Calculated properties

| Compound | Space group | Theory | Remark | Bulk modulus B0 [GPa] | lab value |
|---|---|---|---|---|---|
| ordered Ba₀.₂₅Sr₀.₇₅ | Fm-3m | DFT (PBEsol) | - | 12 | - |
| ordered Mg₀.₅Zn₀.₅SiO₃ | R3 | rigid-ion Morse (force field) | - | 194 | - |
| InVC₂ | P3m1 | SevenNet-l3i5 (machine-learned potential) | - | 111 | - |
| ordered Sn₀.₅Si₀.₂₅Ge₀.₂₅O₂ | Immm | DFT-LDA | - | 244 | - |
| ordered Cd₀.₇₅Hg₀.₂₅S₀.₇₅Se₀.₂₅ | P3m1 | PET-OMat-S+D3(BJ) (machine-learned potential) | - | 55 | - |
| VMoCo₂Si₂ | Pmn2₁ | PET-OMat-S (machine-learned potential) | - | 219 | - |
| ilmenite-type LiTaO3 | R-3 | DFT (PBEsol) | - | 90 | LiTaO3 (R3c): bulk modulus 124.6 GPa (single crystal, 298 K, constant E, Reuss value from measured single-crystal elastic constants) |
| ordered Sr₀.₅Ca₀.₅TiO₃ | Fm-3m | PET-OMat-S+D3(BJ) (machine-learned potential) | - | 178 | - |
| ordered Hf₀.₅Ti₀.₅GeO₄ | I-4 | DFT (PBEsol) | - | 223 | - |
| Na₃Ba₃Bi₂P | P-6 | SevenNet-l3i5 (machine-learned potential) | - | 29 | - |
| Ni | Fm-3m | DFT (PBEsol) | - | 233 | bulk modulus 186 GPa (300 K) |
| BaSrH₃NO₆ | P-6 | MACE-MPA-0 (machine-learned potential) | doubtful: the cell is unstable against strain in DFT | 48 | - |
| AlIn3AsSb3 | R3m | PET-OMAD-S+D3(BJ) (machine-learned potential) | - | 52 | - |
| Cd4SSeTe2 | R3m | PET-OMat-S (machine-learned potential) | - | 40 | - |
| HfZrTiN3 | Imm2 | MACE-MPA-0 (machine-learned potential) | - | 258 | - |
| CoCu₂Au₃In₆ | P2/m | SevenNet-0 (machine-learned potential) | - | 79 | - |
| TaMo₃S₈ | P-6m2 | GFN1-xTB (tight binding) | doubtful: it relaxed to a cell whose proportions differ from the given one's by over 8% | 56 | - |
| TaWC | P3m1 | DFT (PBEsol) | - | 302 | - |
| TiNbGe₂Si₂ | C2 | PET-OMAD-S (machine-learned potential) | - | 141 | - |
| ScAlSe₃ | P3m1 | MACE-MPA-0+D3(BJ) (machine-learned potential) | - | 41 | - |
| PtPBr | P3m1 | PBE+D3(BJ) | - | 36 | - |
| Zn₃NiTiSiO₈ | R3m | CHGNet 0.3.0 (machine-learned potential) | - | 163 | - |
| ordered In₀.₅Ga₀.₅Se₀.₇₅Te₀.₂₅ | P3m1 | MACE-MPA-0+D3(BJ) (machine-learned potential) | - | 29 | - |
| Mg₅HgSTe₃Se₂ | Cm | MACE-MPA-0 (machine-learned potential) | - | 39 | - |